Calculations on gas-phase CH3OH activation by Cu(acac) leading to the oxidative addition product CuH(CH3O)(acac) (acac: acetylacetonate) with transition-state theory with Eckart tunneling on PW6B95-D3(BJ)//ωB97X-D3(BJ) (remark: the same calculation in ωB97M-V missed its lab check on rates; may be far slower at low pressure) yield a log10 of the rate constant in cm³ molecule⁻¹ s⁻¹ (100 °C, high-pressure limit) of -30.3, a log10 of the rate constant in cm³ molecule⁻¹ s⁻¹ (200 °C, high-pressure limit) of -27.0, a log10 of the rate constant in cm³ molecule⁻¹ s⁻¹ (300 °C, high-pressure limit) of -24.8 and a log10 of the rate constant in cm³ molecule⁻¹ s⁻¹ (400 °C, high-pressure limit) of -23.3.
With transition-state theory with Eckart tunneling on PW6B95-D3(BJ)//ωB97X-D3(BJ), we obtain for the gas-phase conversion of Ti(OH)2Br2 to Ti(OH)3Br via protonolysis by H2O with release of HBr (remark: the same calculation in ωB97M-V missed its lab check on rates) a log10 of the rate constant in cm³ molecule⁻¹ s⁻¹ (100 °C, high-pressure limit) of -17.6, a log10 of the rate constant in cm³ molecule⁻¹ s⁻¹ (200 °C, high-pressure limit) of -16.8, a log10 of the rate constant in cm³ molecule⁻¹ s⁻¹ (300 °C, high-pressure limit) of -16.2 and a log10 of the rate constant in cm³ molecule⁻¹ s⁻¹ (400 °C, high-pressure limit) of -15.8.